First-principles data

| compound | symmetry | functional | result |
|---|---|---|---|
| monoclinic La₄S₂SbSn | P2/m | r2SCAN+rVV10 | electrons per atom (filled shells, Sn 5p) 2.9; band centre from the Fermi level (filled shells, Sn 5p) -1.19 eV; electrons per atom (filled shells, Sb 5s) 1.5; band centre from the Fermi level (filled shells, Sb 5s) -9.01 eV; electrons per atom (filled shells, Sb 5p) 3.7; band centre from the Fermi level (filled shells, Sb 5p) -2.19 eV |
| Rb4BaSi3O9 | Ama2 | r²SCAN | electrons per atom (filled shells, O 2p) 5.3; band centre from the valence band top (filled shells, O 2p) -1.96 eV |
| tetragonal InZn₁₁ | I4₁/amd | r²SCAN | electrons per atom (filled shells, Zn 3d) 10; band centre from the Fermi level (filled shells, Zn 3d) -7.86 eV; electrons per atom (filled shells, In 5s) 1.9; band centre from the Fermi level (filled shells, In 5s) -4.62 eV; electrons per atom (filled shells, In 5p) 2.6; band centre from the Fermi level (filled shells, In 5p) -3.70 eV |
| tetragonal Au₆In₂Mn | P4₂/mnm | r²SCAN | electrons per atom (filled shells, Mn 3d) 5.5; band centre from the Fermi level (filled shells, Mn 3d) -3.66 eV; electrons per atom (filled shells, Au 5d) 9.7; band centre from the Fermi level (filled shells, Au 5d) -4.87 eV; electrons per atom (filled shells, In 5s) 1.3; band centre from the Fermi level (filled shells, In 5s) -6.52 eV |